Simulation summary

| compound | symmetry | system | theory | remark | ΔE$_{sub}$ [eV] |
|---|---|---|---|---|---|
| TaRh$_7$ | Fm$\bar{3}$m, no. 225 | Fe$_{Rh}$ (next to 12 Rh), substitution level 1/28 | r²SCAN | - | -0.3 |
| Ba$_2$Pt$_6$BGe | R$\bar{3}$m, no. 166 | O$_{B}$, substitution level 1/4 | MACE-MPA-0 (machine-learned potential) | - | 0.0 |
| PbSe$_2$ | I4/mcm, no. 140 | Au$_{Pb}$, substitution level 1/8 | LDA | doubtful: it includes the strain energy of another functional's geometry | 1.7 |
| HfTi$_3$Al$_2$C$_2$ | P3m1, no. 156 | Nb$_{Ti}$ (site 3 of 3), substitution level 1/12 | r²SCAN+SOC | - | 0.2 |